Simulation summary

With rev-vdW-DF2, we obtain for the reaction BH2OC(CF3)(CHC(CF3)(O))* → hfac* + BH2* on Rh(211) (hfac: hexafluoroacetylacetonate) a d(B–O) at the transition state for the bond being cleaved of 2.06 angstrom, a magnitude of the TS imaginary frequency with the slab atoms held fixed of 57 cm⁻¹, a q_ads(TS), net Bader charge of -0.76 e and a zero-point energy correction to the forward activation energy of 0.00 eV.